[HSE06 on r2SCAN geometries] low-density amorphous InGaZnO4 (5.53 g/cm³), O atom (bonded to 4 In; 3.03 Å from the defect) at an O vacancy (charge 0; the missing O was bonded to 2 In and 1 Ga; nearest metals Ga at 1.8 Å, In at 1.8 Å, In at 2.7 Å, Ga at 2.9 Å and Zn at 3.3 Å) (remark: such values missed their lab check; a learned potential made the glass): ¹⁷O quadrupolar coupling constant C_Q = -2.15 MHz
[HSE06 on r2SCAN geometries] amorphous indium gallium zinc oxide with an atomic ratio of In:Ga:Zn = 4:2:3, O atom (bonded to 2 In and 1 Ga; 2.39 Å from the defect) at interstitial H (charge -1; as H on metal; nearest metals Ga at 1.8 Å, In at 1.8 Å, Zn at 2.5 Å, In at 2.8 Å and Ga at 2.8 Å) (remark: such values missed their lab check; a learned potential made the glass; usually not the lowest form at this charge; the sign means little, as η is near 1): ¹⁷O quadrupolar coupling constant C_Q = 5.42 MHz
[HSE06 on r2SCAN geometries] amorphous In-Ga-Zn oxide (In:Ga:Zn = 2:1:1), O atom (bonded to 2 In and 1 Zn at 1.95 to 2.16 Å), defect-free, quenched sample 3 (remark: such values missed their lab check; a learned potential made the glass): ¹⁷O quadrupolar coupling constant C_Q = 2.16 MHz
[HSE06 on r2SCAN geometries] amorphous indium gallium zinc oxide with an atomic ratio of In:Ga:Zn = 5:1:6, O atom (bonded to 2 In and 2 Zn; 3.66 Å from the defect) at interstitial H (charge -1; as H on metal; nearest metals In at 1.9 Å, Zn at 1.9 Å, Zn at 3.0 Å, In at 3.1 Å and In at 3.3 Å) (remark: such values missed their lab check; a learned potential made the glass; usually not the lowest form at this charge): ¹⁷O quadrupolar coupling constant C_Q = 2.67 MHz
[HSE06 on r2SCAN geometries] a-InGaO (In:Ga = 1:5), O atom (bonded to 1 In and 2 Ga; 2.97 Å from the defect) at an O vacancy (charge +2; the missing O was bonded to 3 Ga; nearest metals Ga at 2.0 Å, Ga at 2.1 Å, Ga at 2.5 Å, In at 3.0 Å and Ga at 3.3 Å) (remark: such values missed their lab check; a learned potential made the glass; the sign means little, as η is near 1): ¹⁷O quadrupolar coupling constant C_Q = 5.52 MHz